First-principles data

CF adsorbed on bare cubic TaN(100), distorted, coverage 0.65 per nm², intact / RPBE (remark: distant slab atoms move, so it may depend on the cell's size; the thin slab distorts; the surface is metastable, as it has a lower form; at best metastable, as a reacted form is lower in r2SCAN+rVV10) / shortest adsorbate–surface C–Ta distance: 2.19 Å